## (2×2) phase of fcc-site O on Ir(111) at 1/4 ML coverage, Cl atom (in Cl4Mo; bonded to Mo, and to Ir of the surface; Cl-Mo 2.50 Å, Cl-surface Ir 2.40 Å; one of 2 alike) of reacted MoCl5 (split into Cl4Mo (on Ir and O) and Cl (on Ir)), surface coverage 0.98 nm⁻²
PBEsol ΔSCF on r²SCAN+rVV10 geometries results
remark: not checked against measurements; other products may be lower
Cl 2p3/2 BE shift (after adding the work function of the surface without adsorbates, reference: Cl attached to H in HCl vapor): -3.41 eV